First-principles data

At the the study of a defect (r2SCAN, along one configuration coordinate) level, Fe on Al's site in InAl3As4 (P-43m) shows a width of the defect's emission band at half its height, at 300 K of 0.21 eV and a defect's Huang-Rhys factor of 5.0.
According to the study of a defect (r2SCAN, along one configuration coordinate), a Cd-for-Sn substitution (Cd_Sn) in tetragonal ZnIn2SnP4 (#121) has a width of the defect's emission band at half its height, at 300 K of 0.18 eV.
At the the study of a defect (r2SCAN, along one configuration coordinate) level, a Ca-for-Zr substitution (Ca_Zr) in tetragonal ordered Zr0.75Ti0.25O2 (#121) shows a width of the defect's emission band at half its height, at 300 K of 0.73 eV and a defect's Huang-Rhys factor of 28.4.
According to the study of a defect (r2SCAN, along one configuration coordinate), an As-for-N substitution (As_N) in rhombohedral MgB9N (#166) has a width of the defect's emission band at half its height, at 300 K of 0.44 eV and a defect's Huang-Rhys factor of 10.0.
At the the study of a defect (r2SCAN, along one configuration coordinate) level, Sn on Cu's site in Cu2HgIn2S5 (Cm) shows a width of the defect's emission band at half its height, at 300 K of 0.28 eV and a defect's Huang-Rhys factor of 12.3.
According to the study of a defect (r2SCAN, along one configuration coordinate), a Sc-for-Ge substitution (Sc_Ge) in α-Ge3N4 has a width of the defect's emission band at half its height, at 300 K of 0.54 eV and a defect's Huang-Rhys factor of 11.0.
At the the study of a defect (r2SCAN, along one configuration coordinate) level, a Cu-for-Ga substitution (Cu_Ga) in monoclinic Ag2Ga2SeS3 (#5) shows a width of the defect's emission band at half its height, at 300 K of 0.20 eV.
According to the study of a defect (r2SCAN+rVV10, along one configuration coordinate), In on Ge's site in orthorhombic GeS (Pnma) has a width of the defect's emission band at half its height, at 300 K of 0.26 eV and a defect's Huang-Rhys factor of 7.6.
According to the study of a defect (r2SCAN+rVV10, along one configuration coordinate), a Tl-for-Cd substitution (Tl_Cd) in cubic ordered Cd0.875Zn0.125Te (#216) has a width of the defect's emission band at half its height, at 300 K of 0.28 eV and a defect's Huang-Rhys factor of 19.2.
At the the study of a defect (r2SCAN+rVV10, along one configuration coordinate) level, a Mn-for-Si substitution (Mn_Si) in orthorhombic Ag2SiSe3 (#36) shows a width of the defect's emission band at half its height, at 300 K of 0.21 eV and a defect's Huang-Rhys factor of 6.5.
At the the study of a defect (r2SCAN, along one configuration coordinate) level, Sb on Mo's site in Nb2MoO8 (P1) shows a width of the defect's emission band at half its height, at 300 K of 0.69 eV and a defect's Huang-Rhys factor of 19.9.
At the the study of a defect (r2SCAN, along one configuration coordinate) level, Co on Cu's site in Cu2ZnSiSe2S2 (C2) shows a width of the defect's emission band at half its height, at 300 K of 0.26 eV and a defect's Huang-Rhys factor of 6.8.
According to the study of a defect (r2SCAN, along one configuration coordinate), a N-for-O substitution (N_O) in monoclinic La2O2(O2) (#12) has a width of the defect's emission band at half its height, at 300 K of 0.69 eV and a defect's Huang-Rhys factor of 15.3.
According to the study of a defect (r2SCAN+rVV10, along one configuration coordinate), Ru on Ta's site in Ba3TaAs3O (Pnma) has a width of the defect's emission band at half its height, at 300 K of 0.28 eV and a defect's Huang-Rhys factor of 7.1.
According to the study of a defect (r2SCAN+rVV10, along one configuration coordinate), a Mn-for-In substitution (Mn_In) in cubic ordered In0.75Al0.25As (#215) has a width of the defect's emission band at half its height, at 300 K of 0.21 eV and a defect's Huang-Rhys factor of 6.5.
According to the study of a defect (r2SCAN+rVV10, along one configuration coordinate), a Be-for-C substitution (Be_C) in monoclinic C6H12O (#7) has a width of the defect's emission band at half its height, at 300 K of 0.80 eV and a defect's Huang-Rhys factor of 11.9.
According to the study of a defect (r2SCAN, along one configuration coordinate), a Ti-for-vanadium substitution (Ti_V) in tetragonal LaVO4 (#141) has a width of the defect's emission band at half its height, at 300 K of 0.64 eV and a defect's Huang-Rhys factor of 17.8.
According to the study of a defect (r2SCAN, along one configuration coordinate), a Rh-for-Si substitution (Rh_Si) in monoclinic Cu2SiS3 (#9) has a width of the defect's emission band at half its height, at 300 K of 0.16 eV.
At the the study of a defect (r2SCAN, along one configuration coordinate) level, a vanadium-for-Sn substitution in monoclinic BeSnAsP (#9) shows a width of the defect's emission band at half its height, at 300 K of 0.24 eV and a defect's Huang-Rhys factor of 3.8.
At the the study of a defect (r2SCAN, along one configuration coordinate) level, Ga on Si's site in β-Si3N4 (P63/m) shows a width of the defect's emission band at half its height, at 300 K of 0.60 eV and a defect's Huang-Rhys factor of 7.5.
According to the study of a defect (r2SCAN+rVV10, along one configuration coordinate), a B-for-S substitution (B_S) in orthorhombic KSO2Br (#59) has a width of the defect's emission band at half its height, at 300 K of 0.66 eV and a defect's Huang-Rhys factor of 36.6.
According to the study of a defect (r2SCAN, along one configuration coordinate), a Lu-for-Ti substitution (Lu_Ti) in tetragonal BaSr3Ti4O12 (#107) has a width of the defect's emission band at half its height, at 300 K of 0.65 eV and a defect's Huang-Rhys factor of 17.3.
At the the study of a defect (r2SCAN, along one configuration coordinate) level, a Cr-for-Si substitution (Cr_Si) in willemite (Zn2SiO4) shows a width of the defect's emission band at half its height, at 300 K of 0.71 eV and a defect's Huang-Rhys factor of 10.0.
According to the study of a defect (r2SCAN, along one configuration coordinate), an Y-for-vanadium substitution (Y_V) in orthorhombic Bi24V2O41 (#16) has a width of the defect's emission band at half its height, at 300 K of 0.64 eV.